Computed values

BeCd5Se2Te4 in No. 156; PET-OMat-S (machine-learned potential); K0 39 GPa
ordered In0.2Sc0.2Ga0.2Al0.4N in No. 8; PBEsol; K0 171 GPa
ordered AlP0.25As0.25Sb0.5 in No. 25; PBEsol; K0 65 GPa
ZnCuSi in F-43m; SevenNet-l3i5 (machine-learned potential); K0 87 GPa